Computed values

hybrid DFT (HSE06) run on O vacancy in the near-interface region of amorphous Al2O3 on (001)-oriented bixbyite In2O3, within a-Al2O3, 5.1 Å beyond interface 2, first shell of 3 Al (remark: one site in one model; one charge is only metastable; this method missed its lab check) finished: thermodynamic charge transition level ε(+1/0) above the valence-band maximum of bixbyite In2O3 = 3.70 eV, transition level below conduction band of bixbyite In2O3 (+1/0) = -1.10 eV, trap energy ET − EV for the +1/0 transition, with respect to the a-Al2O3 valence band = 3.44 eV, trap depth below the conduction band of amorphous Al2O3, +1/0 transition = 2.00 eV
r²SCAN with semicore states run on In-Ga-Zn oxide (amorphous, 1:1:2 metal atomic ratio), In atom (bonded to 5 O at 2.08 to 2.29 Å), quenched sample no. 8, free of defects (remark: such values missed their lab check, which had only other elements; a learned potential made the glass) finished: quadrupole coupling constant C_Q of ¹¹⁵In = 271 MHz
r²SCAN+rVV10 on r²SCAN geometries run on extra Au atom in organosilicate glass (SiCOH) with CH2 as a quarter of its bridges, net charge 0, mean of the cells (remark: not checked against measurements; the glass is a bond-switching model) finished: ΔE‡ for 10 Å migration from the lowest-energy site = 0.63 eV
r²SCAN+rVV10 run on hydroxylated α-Al2O3(0001) termination with 15.3 μ-OH/nm², C atom (in C4H12N2Sb; bonded to 3 H and N; one of 4 alike) of the adsorbed product of the step O-H* + Sb(NMe2)3 → O-Sb(NMe2)2* + HNMe2, coverage 0.73 × 10¹⁴ cm⁻² (remark: the product may have lower forms) finished: distance from C to its nearest bonded H neighbour = 1.09 angstrom, longest C–H bond length = 1.10 angstrom, d(C–N) = 1.45 angstrom, z coordinate relative to the highest non-hydrogen atom of the slab without adsorbate = 2.9 angstrom